First-principles data

rhombohedral HfP2Y (11-20) surface in R-3m, 3.8 Å thin film by PET-MAD-S 1.6 (machine-learned potential) => surface energy 1.4 J/m2
rhombohedral Ag2In4LaPd (10-10) surface in R-3m, 5.4 Å thin film by r2SCAN+SOC (remark: doubtful: it includes the strain energy of another functional's geometry) => surface energy 0.8 J/m2
rhombohedral BGa3InP5 (11-20) surface in R3m, 7.6 Å thin film by DFT-PBEsol => surface energy 0.6 J/m2
monoclinic Ag2GeIn2O6 (010) surface in C2/m, 9.5 Å thin film by DFT-PBEsol => surface energy 1.0 J/m2
SrPdSi3 in I4mm, (100) surface, 6.4 Å film by DFT-HSE06 (remark: doubtful: it includes the strain energy of another functional's geometry) => surface energy 0.9 J/m2
trigonal Ga2LaNi2Sc (11-20) surface in P-3m1, 8.5 Å thin film by DFT-PBEsol => surface energy 1.6 J/m2
cubic Ta (tantalum) in Im-3m, (311) surface plane, 3.5 Å thin film by DFT-HSE06 (remark: doubtful: it includes the strain energy of another functional's geometry) => surface energy 2.9 J/m2; vs experiment: Ta (bcc, Im-3m): mean surface energy 2.8 J/m²
Sr3PdSn3Bi2 in P-62m, (10-10) surface, 14.1 Å film by BEEF-vdW (remark: doubtful: it includes the strain energy of another functional's geometry) => surface energy 0.4 J/m2